Computed values

Crystal, Case, Theory, Remark, Bader partial charge of the reacting aluminum atom at the transition state [e], Bader partial charge of the reacting carbon atom at the transition state [e]
hydroxyl-covered α-Al2O3(0001) surface bearing 15.3 bridging OH groups nm⁻², "reaction O-AlMe(OiPr)* + O3 → O-Al(OiPr)(OOOMe)* (oxidant's insertion; following O-H* + AlMe2(OiPr) → O-AlMe(OiPr)* + CH4; the grafted Al is bonded to one O and one OH of the surface), 1.37 nm² cell", r²SCAN+rVV10, the saddle covers only a later part of the step; the saddle may be that of another motion, 2.59, -0.11